When Ga<sub>4</sub>Nb<sub>2</sub>Ti (I4/mmm, No. 139) is calculated with DFT-PBEsol, the elastic constant C33 is 237.9 GPa, the elastic constant C44 is 79.86 GPa, the Poisson's ratio (Hill average) is 0.253, the longitudinal speed of sound in a polycrystal is 5.818 km/s, the transverse speed of sound in a polycrystal is 3.346 km/s and the elastic Debye temperature is 435.8 K. We ran DFT (r2SCAN) on a neutral arsenic antisite on the manganese site in MnRbAs (P4/nmm, No. 129) (24-atom cell, from the pure elements) (remark: doubtful: it includes the strain energy of another functional's geometry) and found that its formation energy is 2.05 eV. We ran DFT (r2SCAN) on the (010) surface of Y2Ni3B6 (Cmmm) (4.3 Å film) and found that its surface energy is 2.89 J/m2. When SnHgS (010) (P2<sub>1</sub>/m, No. 11) (9.9 Å film) is calculated with DFT-PBEsol, the electron affinity is 4.06 eV.